r2SCAN run on AlMg3Pd3 [R-3m] finished: permittivity at 633 nm (ε1) = -14, permittivity at 633 nm (ε2) = 7.0